First-principles data

According to RPBE//rev-vdW-DF2, the reaction WOCl4(g) + 5 SiH2I2(g) → WSi2(s) + 2 SiCl2(g) + SiO(g) + 10 HI(g) (remark: this method missed its lab check, putting depositions too far uphill) has an E_elec(products) − E_elec(reactants) of 7.62 eV, a reaction free energy ΔG(T = 200 °C, p_i = 1 bar for each gas) of 2.72 eV, a reaction free energy ΔG(T = 300 °C, p_i = 1 bar for each gas) of 1.82 eV and a reaction free energy ΔG(T = 400 °C, p_i = 1 bar for each gas) of 0.92 eV. According to optB88-vdW//rev-vdW-DF2, the reaction Ir(acac)3(g) + 9 HCOOH(g) → Ir(s) + 24 CO(g) + 39/2 H2(g) (acac: acetylacetonate) (remark: this method missed its lab check, putting depositions too far uphill) has an E_elec(products) − E_elec(reactants) of 29.33 eV, a reaction free energy ΔG(T = 200 °C, p_i = 1 bar for each gas) of 1.53 eV, a reaction free energy ΔG(T = 300 °C, p_i = 1 bar for each gas) of -3.16 eV and a reaction free energy ΔG(T = 400 °C, p_i = 1 bar for each gas) of -7.87 eV. According to r2SCAN+rVV10//rev-vdW-DF2, the reaction Mo(CH2CHCH2)Cp(CO)2(g) + 3 CH3CH2OH(g) → Mo(s) + 8/3 CH3CHCH2(g) + 3 CH3CHO(g) + 2 CO(g) (remark: this method missed its lab check, putting depositions too far uphill) has an E_elec(products) − E_elec(reactants) of 3.57 eV, a reaction free energy ΔG(T = 200 °C, p_i = 1 bar for each gas) of 0.06 eV, a reaction free energy ΔG(T = 300 °C, p_i = 1 bar for each gas) of -0.58 eV and a reaction free energy ΔG(T = 400 °C, p_i = 1 bar for each gas) of -1.21 eV. At the optB88-vdW//rev-vdW-DF2 level, the reaction RuOF4(g) + 3 CO(g) → Ru(s) + 2 CF2O(g) + CO2(g) (remark: this method missed its lab check, putting depositions too far uphill) shows an E_elec(products) − E_elec(reactants) of -5.03 eV, a reaction free energy ΔG(T = 200 °C, p_i = 1 bar for each gas) of -3.95 eV, a reaction free energy ΔG(T = 300 °C, p_i = 1 bar for each gas) of -3.76 eV and a reaction free energy ΔG(T = 400 °C, p_i = 1 bar for each gas) of -3.57 eV. According to RPBE//rev-vdW-DF2, the reaction 9 NiSi2(s) + Ni(tmeda)Cl2(g) → 1/2 Si3N4(s) + 10 NiSi(s) + 6 SiC(s) + 1/2 SiCl4(g) + 8 H2(g) (tmeda: tetramethylethylenediamine) (remark: this method missed its lab check, putting depositions too far uphill) has an E_elec(products) − E_elec(reactants) of -4.86 eV, a reaction free energy ΔG(T = 200 °C, p_i = 1 bar for each gas) of -10.53 eV, a reaction free energy ΔG(T = 300 °C, p_i = 1 bar for each gas) of -11.33 eV and a reaction free energy ΔG(T = 400 °C, p_i = 1 bar for each gas) of -12.15 eV. At the RPBE//rev-vdW-DF2 level, the reaction Al(CH3CH(CH2)CH3)3(g) + CoCp(CO)2(g) → CoAl(s) + CpH(g) + CH3CH(CH3)CH3(g) + 2 CH3C(CH2)CH3(g) + 2 CO(g) (remark: this method missed its lab check, putting depositions too far uphill) shows an E_elec(products) − E_elec(reactants) of 0.44 eV, a reaction free energy ΔG(T = 200 °C, p_i = 1 bar for each gas) of -2.63 eV, a reaction free energy ΔG(T = 300 °C, p_i = 1 bar for each gas) of -3.21 eV and a reaction free energy ΔG(T = 400 °C, p_i = 1 bar for each gas) of -3.79 eV. At the r2SCAN+rVV10//rev-vdW-DF2 level, the reaction TiCl4(g) + 2 Si2H6(g) → TiSi2(s) + 2 SiCl2(g) + 6 H2(g) (remark: this method missed its lab check, putting depositions too far uphill) shows an E_elec(products) − E_elec(reactants) of 2.93 eV, a reaction free energy ΔG(T = 200 °C, p_i = 1 bar for each gas) of -0.06 eV, a reaction free energy ΔG(T = 300 °C, p_i = 1 bar for each gas) of -0.61 eV and a reaction free energy ΔG(T = 400 °C, p_i = 1 bar for each gas) of -1.18 eV. At the rev-vdW-DF2 level, the reaction Ni(iPr-amd)2(g) + Si2H6(g) → NiSi2(s) + 2 CH3CH(CH3)NCCH2(g) + 2 CH3CN(g) + C2H2(g) + 7 H2(g) (iPr-amd: N,N'-diisopropylacetamidinate) (remark: this method missed its lab check, putting depositions too far uphill) shows an E_elec(products) − E_elec(reactants) of 7.09 eV, a reaction free energy ΔG(T = 200 °C, p_i = 1 bar for each gas) of -1.15 eV, a reaction free energy ΔG(T = 300 °C, p_i = 1 bar for each gas) of -2.58 eV and a reaction free energy ΔG(T = 400 °C, p_i = 1 bar for each gas) of -4.01 eV. At the optB88-vdW//rev-vdW-DF2 level, the reaction 31 Ni(Me-amd)2(g) + 12 SiH4(g) → Ni31Si12(s) + 62 CH3NC(CH3)NCH2(g) + 55 H2(g) (Me-amd: N,N'-dimethylacetamidinate) (remark: this method missed its lab check, putting depositions too far uphill) shows an E_elec(products) − E_elec(reactants) of 36.80 eV, a reaction free energy ΔG(T = 200 °C, p_i = 1 bar for each gas) of -22.98 eV, a reaction free energy ΔG(T = 300 °C, p_i = 1 bar for each gas) of -33.26 eV and a reaction free energy ΔG(T = 400 °C, p_i = 1 bar for each gas) of -43.64 eV. At the RPBE//rev-vdW-DF2 level, the reaction Rh(acac)(CO)2(g) + 1/2 [AlCl3]2(g) + 2 H2(g) → RhAl(s) + CH3CCC(CH3)O(g) + 2 CO(g) + 3 HCl(g) + H2O(g) (acac: acetylacetonate) (remark: this method missed its lab check, putting depositions too far uphill) shows an E_elec(products) − E_elec(reactants) of 4.14 eV, a reaction free energy ΔG(T = 200 °C, p_i = 1 bar for each gas) of 1.28 eV, a reaction free energy ΔG(T = 300 °C, p_i = 1 bar for each gas) of 0.72 eV and a reaction free energy ΔG(T = 400 °C, p_i = 1 bar for each gas) of 0.16 eV. At the optB88-vdW//rev-vdW-DF2 level, the reaction 11/3 CoAl(s) + Co(CO)3(NO)(g) → 4/3 Al2O3(s) + AlN(s) + 14/3 Co(s) + 3 C(s) (remark: this method missed its lab check, putting depositions too far uphill) shows an E_elec(products) − E_elec(reactants) of -16.10 eV, a reaction free energy ΔG(T = 200 °C, p_i = 1 bar for each gas) of -14.33 eV, a reaction free energy ΔG(T = 300 °C, p_i = 1 bar for each gas) of -13.97 eV and a reaction free energy ΔG(T = 400 °C, p_i = 1 bar for each gas) of -13.61 eV. At the RPBE//rev-vdW-DF2 level, the reaction 3/2 [RhCl(CO)2]2(g) + 11/2 SiH4(g) → Rh3Si4(s) + 3/2 SiCl2(g) + 6 CO(g) + 11 H2(g) (remark: this method missed its lab check, putting depositions too far uphill) shows an E_elec(products) − E_elec(reactants) of 0.05 eV, a reaction free energy ΔG(T = 200 °C, p_i = 1 bar for each gas) of -7.41 eV, a reaction free energy ΔG(T = 300 °C, p_i = 1 bar for each gas) of -8.81 eV and a reaction free energy ΔG(T = 400 °C, p_i = 1 bar for each gas) of -10.22 eV. At the r2SCAN+rVV10//rev-vdW-DF2 level, the reaction Cu(s) + Zn(C2H5)2(g) → CuZn(s) + 3/2 C(s) + 5/2 CH4(g) (remark: this method missed its lab check, putting depositions too far uphill) shows an E_elec(products) − E_elec(reactants) of -2.71 eV, a reaction free energy ΔG(T = 200 °C, p_i = 1 bar for each gas) of -3.50 eV, a reaction free energy ΔG(T = 300 °C, p_i = 1 bar for each gas) of -3.64 eV and a reaction free energy ΔG(T = 400 °C, p_i = 1 bar for each gas) of -3.78 eV. At the optB88-vdW//rev-vdW-DF2 level, the reaction Cu(dmap)2(g) + 2 Al(C2H5)3(g) → CuAl2(s) + Hdmap(g) + CH3N(CH3)CH2C(CH3)O(g) + 6 C2H4(g) + 3 H2(g) (Hdmap: 1-dimethylamino-2-propanol, dmap: 1-dimethylamino-2-propoxide) (remark: this method missed its lab check, putting depositions too far uphill) shows an E_elec(products) − E_elec(reactants) of 4.52 eV, a reaction free energy ΔG(T = 200 °C, p_i = 1 bar for each gas) of -1.68 eV, a reaction free energy ΔG(T = 300 °C, p_i = 1 bar for each gas) of -2.79 eV and a reaction free energy ΔG(T = 400 °C, p_i = 1 bar for each gas) of -3.88 eV. According to r2SCAN+rVV10//rev-vdW-DF2, the reaction Rh(CH2CHCH2)(CO)2(g) + 17/4 O2(g) → Rh(s) + 3 CO2(g) + 2 CO(g) + 5/2 H2O(g) (remark: this method missed its lab check, putting depositions too far uphill) has an E_elec(products) − E_elec(reactants) of -16.61 eV, a reaction free energy ΔG(T = 200 °C, p_i = 1 bar for each gas) of -17.87 eV, a reaction free energy ΔG(T = 300 °C, p_i = 1 bar for each gas) of -18.14 eV and a reaction free energy ΔG(T = 400 °C, p_i = 1 bar for each gas) of -18.40 eV. According to RPBE//rev-vdW-DF2, the reaction PtCl2(CO)2(g) + 2 SiH3CH3(g) → PtSi(s) + SiCl2(g) + 2 CO(g) + 3 H2(g) + 2 CH3(g) (remark: this method missed its lab check, putting depositions too far uphill) has an E_elec(products) − E_elec(reactants) of 3.96 eV, a reaction free energy ΔG(T = 200 °C, p_i = 1 bar for each gas) of 0.35 eV, a reaction free energy ΔG(T = 300 °C, p_i = 1 bar for each gas) of -0.31 eV and a reaction free energy ΔG(T = 400 °C, p_i = 1 bar for each gas) of -0.96 eV.